{"compound": "Cd₈S₃O₂SeTe₂", "space_group": "Pmm2", "method": "WC", "remark": "doubtful: it includes the strain energy of another functional's geometry", "ΔHf [eV atom⁻¹]": -0.6}
{"compound": "PbNb₂S₆ (lead niobium sulfide)", "space_group": "P3̄1m", "method": "DFT (PBEsol)", "ΔHf [eV atom⁻¹]": -0.8}
{"compound": "CClN", "space_group": "I4mm", "method": "HSE06+D3(BJ)", "remark": "doubtful: it includes the strain energy of another functional's geometry", "ΔHf [eV atom⁻¹]": 0.3}
{"compound": "La-Ir-Cu compound La₄Ir₃Cu", "space_group": "Pmm2", "method": "OFR2", "remark": "doubtful: it includes the strain energy of another functional's geometry", "ΔHf [eV atom⁻¹]": -0.6}
{"compound": "HfRhPdZn", "space_group": "I-4m2", "method": "DFT (r2SCAN)", "ΔHf [eV atom⁻¹]": -0.8}
{"compound": "Mg₄La₄BiSb₃O₂", "space_group": "Amm2", "method": "DFT (r2SCAN)", "ΔHf [eV atom⁻¹]": -1.5}
{"compound": "HfTiV₂Ge₂ (hafnium titanium vanadium germanide)", "space_group": "Cmmm", "method": "DFT-LDA", "remark": "doubtful: it includes the strain energy of another functional's geometry", "ΔHf [eV atom⁻¹]": -0.6}
{"compound": "LaAuZn₂Si (lanthanum gold zinc silicide)", "space_group": "Imm2", "method": "vdW-DF-cx", "remark": "doubtful: it includes the strain energy of another functional's geometry", "ΔHf [eV atom⁻¹]": -0.6}
{"compound": "SrAu4In2", "space_group": "I4/mmm", "method": "PET-MAD-S 1.6 (machine-learned potential)", "ΔHf [eV atom⁻¹]": -0.5}
{"compound": "In₄AlP₂Sb₃", "space_group": "Imm2", "method": "LAK", "remark": "doubtful: it includes the strain energy of another functional's geometry", "ΔHf [eV atom⁻¹]": -0.3}
{"compound": "Sr3CuIrO6", "space_group": "C2/c", "method": "DFT (r2SCAN)", "remark": "doubtful: it includes the strain energy of another functional's geometry", "ΔHf [eV atom⁻¹]": -2.1}
{"compound": "Ta-Hf compound Ta₅Hf₂", "space_group": "I4/mmm", "method": "PET-OMAD-S (machine-learned potential)", "ΔHf [eV atom⁻¹]": 0.1}
{"compound": "Sb₃AsS₃", "space_group": "R3̄m", "method": "DFT-LDA", "remark": "doubtful: it includes the strain energy of another functional's geometry", "ΔHf [eV atom⁻¹]": -0.3}
{"compound": "rhombohedral ZnIn2S4", "space_group": "R3m", "method": "PET-OMAD-S+D3(BJ) (machine-learned potential)", "ΔHf [eV atom⁻¹]": -0.7}
{"compound": "MgCdHgS3", "space_group": "C2221", "method": "r²SCAN+rVV10", "remark": "doubtful: it includes the strain energy of another functional's geometry", "ΔHf [eV atom⁻¹]": -0.9}
{"compound": "Mo-Cu compound MoCu₃", "space_group": "P6₃/mmc", "method": "DFT (r2SCAN)", "ΔHf [eV atom⁻¹]": 0.4}